Computed values

We ran r²SCAN on Ta substituting for Al at the Σ5 (310)[001] symmetric tilt grain boundary in CsCl-type IrAl (substituting for Al 1.3 Å from the boundary plane, one solute atom per 0.85 nm²) (remark: not checked against measurements) and found that its segregation energy E_seg (zero: solute substituting in bulk IrAl, negative: bound) is -0.67 eV.